DFT results

With r²SCAN-D4//ωB97X-D3(BJ), we obtain for the gas-phase dissociation InMeBr → InBr + CH3 (remark: not checked against measurements) a bond dissociation energy at 0 K of 0.60 eV.
Calculations on the gas-phase dissociation SnHMe3 → SnMe3 + H with PBE0-D3(BJ)//ωB97X-D3(BJ) (remark: not checked against measurements) yield a bond dissociation energy at 0 K of 3.12 eV.
With B2GP-PLYP-D3(BJ)//ωB97X-D3(BJ), we obtain for the HfCl4 + CO dissociation channel of the isolated HfCl4(CO) molecule (remark: not checked against measurements) a bond dissociation energy at 0 K of 0.29 eV.
Calculations on the gas-phase dissociation CrCp → Cr + Cp with r²SCAN-D4//ωB97X-D3(BJ) (remark: not checked against measurements) yield a bond dissociation energy at 0 K of 2.22 eV.
With PBE0-D3(BJ)//ωB97X-D3(BJ), we obtain for the gas-phase dissociation AlCl(NH2)2 → Al(NH2)2 + Cl (remark: not checked against measurements) a bond dissociation energy at 0 K of 5.11 eV.
Calculations on the In(NCO) + NCO dissociation channel of the isolated In(NCO)2 molecule with r²SCAN-D4//ωB97X-D3(BJ) (remark: not checked against measurements) yield a bond dissociation energy at 0 K of 1.82 eV.
With r²SCAN-D4//ωB97X-D3(BJ), we obtain for the gas-phase dissociation RuF2(CO)4 → RuF(CO)4 + F (remark: not checked against measurements) a bond dissociation energy at 0 K of 3.95 eV.
Calculations on the gas-phase dissociation Ru(allyl)(CO)2 → Ru(CO)2 + allyl with r²SCAN-D4//ωB97X-D3(BJ) (remark: not checked against measurements) yield a bond dissociation energy at 0 K of 3.03 eV.
With B2GP-PLYP-D3(BJ)//ωB97X-D3(BJ), we obtain for the gas-phase dissociation PH → P + H (remark: not checked against measurements) a bond dissociation energy at 0 K of 2.99 eV.
With ωB97M-V//ωB97X-D3(BJ), we obtain for the gas-phase dissociation ZnMe2(NCMe) → ZnMe2 + MeCN (NCMe: acetonitrile) (remark: not checked against measurements) a bond dissociation energy at 0 K of 0.16 eV.
Calculations on the AsH2 + NCO dissociation channel of the isolated AsH2(NCO) molecule with ωB97M-V//ωB97X-D3(BJ) (remark: not checked against measurements) yield a bond dissociation energy at 0 K of 3.14 eV.
With PBE0-D3(BJ)//ωB97X-D3(BJ), we obtain for the gas-phase dimer dissociation [MgF2]2 → 2 MgF2 (remark: not checked against measurements) a bond dissociation energy at 0 K of 2.53 eV.
With B2GP-PLYP-D3(BJ)//ωB97X-D3(BJ), we obtain for the gas-phase dissociation ZnMe2(NHMe2) → ZnMe(NHMe2) + CH3 (remark: not checked against measurements) a bond dissociation energy at 0 K of 3.10 eV.
Calculations on the unimolecular decomposition of WF3Cl3(g) to WF3Cl2(g) and Cl(g) with r²SCAN-D4//ωB97X-D3(BJ) (remark: not checked against measurements) yield a bond dissociation energy at 0 K of 3.02 eV.
With CCSD(T)//ωB97X-D3(BJ), we obtain for the gas-phase dissociation FeCl(CO)2 → Fe(CO)2 + Cl (remark: not checked against measurements; a ground state's spin is unsure; spin-contaminated) a bond dissociation energy at 0 K of 3.99 eV.
With PBE0-D3(BJ)//ωB97X-D3(BJ), we obtain for the gas-phase dissociation FeO(OH)2 → FeO(OH) + OH (remark: not checked against measurements; the double hybrid and the other functionals disagree; a ground state's spin is unsure) a bond dissociation energy at 0 K of 2.82 eV.